| crystal | symmetry | system | functional | result |
|---|---|---|---|---|
| beta-silicon nitride | - | silicon–hydrogen defect pair (Si_N–H_i), charge 0, C1 but nearly Cs symmetry, atom: the defect's H, with 1 Si as neighbours | r2SCAN meta-GGA | maximum eigenvalue of the atom's 3×3 on-site Hessian block (all other atoms frozen) 18.3 eV/Å²; on-site IFC (intermediate axis, other atoms fixed) 2.46 eV/Å²; on-site force constant along the softest direction (all other atoms fixed) 1.49 eV/Å²; harmonic zero-point energy difference (H minus D) 66 meV |
| alpha-quartz silica | - | boron–sulfur defect pair (BSi–SO), charge -1, C1 symmetry, atom: the defect's B, with 3 O and 1 S as neighbours | r2SCAN meta-GGA | maximum eigenvalue of the atom's 3×3 on-site Hessian block (all other atoms frozen) 32.4 eV/Å²; on-site IFC (intermediate axis, other atoms fixed) 31.2 eV/Å²; on-site force constant along the softest direction (all other atoms fixed) 16.1 eV/Å² |
| 4H-silicon carbide | #186 | carbon–hydrogen defect pair (C_Si–H_i), 4H polytype, charge 0, Cs symmetry, atom: the defect's C, with 3 C and 1 H as neighbours | r2SCAN meta-GGA | maximum eigenvalue of the atom's 3×3 on-site Hessian block (all other atoms frozen) 26.4 eV/Å²; on-site IFC (intermediate axis, other atoms fixed) 26.0 eV/Å²; on-site force constant along the softest direction (all other atoms fixed) 11.4 eV/Å² |